First-principles data

DFT-HSE06 predicts that MnCaSi₂O₆ (R3̄) has a lattice parameter a of 5.261 Å, a lattice constant c of 16.02 Å, a ρ_calc of 3.207 g/cm^3, an average nearest-neighbor distance of 1.714 Å, a shortest Ca–X distance (X in the first shell) of 2.363 Å and a distance from calcium to the furthest atom in its first coordination sphere of 2.363 Å. Experimentally, MnCaSi2O6 (johannsenite, C2/c) has a density of 3.6 g/cm³. DFT (LDA) gives the Ti-Pd-Zn compound TiPdZn₂ (F4̄3m) a formation energy of -0.44 eV atom⁻¹. DFT-PBEsol gives Ti₂NSb (P6₃/mmc) a basal-plane ρe-ph at room temperature of 15.56 μΩ cm, a phonon-induced electrical resistivity in the c direction at room temperature of 19.31 μΩ cm, a λe-ph of 0.368 and an electron MFP at room temperature of 7.248 nm. evGW0@PBEsol predicts that AgScO2 (P63/mmc) has a theoretical smallest valence-to-conduction band gap at the same k-point of 4.247 eV. vdW-DF3-opt1 gives MgHgSn₂P₄ (magnesium mercury tin phosphide) (I4̄) a formation energy of -0.14 eV atom⁻¹. rVV10 gives MoV₃S₅Se₃ (P3m1) a volume of 19.2 Å³ per atom. DFT-PBEsol predicts that Fe₄TiSi₃ (iron titanium silicide) (P4/mmm) has a mean density of states in a window of roughly ±0.2 eV centred on EF of 0.252 states/eV per atom, an isotropic shear modulus μ (Hill approximation) of 154.6 GPa, a Hill Young's modulus EH of 386.6 GPa, a second-order elastic constant C11 of 457.9 GPa, a second-order elastic constant C12 of 164.4 GPa and a second-order elastic constant C13 of 151.4 GPa. DFT-r2SCAN gives the Sc-Zr-Mg compound ScZr₄Mg (Cmmm) a mean density of states in a window of roughly ±0.2 eV centred on EF of 1.172 states/eV per atom.